DFT results

Calculations on W2Se3Te in #156 ((0001) biaxial strain, ε = +1%) with r2SCAN meta-GGA yield an electron band mass of 0.48 mₑ.